Calculated properties

We ran DFT-r2SCAN on monoclinic Sn3(PO4)2 (C2/c, monoclinic) and found that its nearest-neighbour bond length d(P–O) is 1.52 Å and its nearest-neighbour bond length d(Sn–O) is 2.14 Å.